DFT results

Formula  Case  Method  Remark  log_10 r for barrier crossing from the gas phase (r in s⁻¹ per unoccupied site, p = 1 Torr, T = 800 °C)  log_10 r for barrier crossing from the gas phase (r in s⁻¹ per unoccupied site, p = 1 Torr, T = 1000 °C)  log10(k/s⁻¹) from the adsorbed state at 400 °C  log10(k/s⁻¹) from the adsorbed state at 600 °C  log10(k/s⁻¹) from the adsorbed state at 800 °C  log10(k/s⁻¹) from the adsorbed state at 1000 °C
(001)-oriented Si with an otherwise Cl-saturated 2×1 surface reconstruction  reaction SiH3Cl(g) → SiH3* + Cl* (dissociative adsorption) at the two atoms of one dimer (bare Si and bare Si), slab area 2.36 nm² per cell  transition-state theory on HSE06-D3(BJ)//r2SCAN+rVV10  r2SCAN+rVV10 missed its lab check on barriers  4.5  4.2  10.8  11.1  11.3  11.4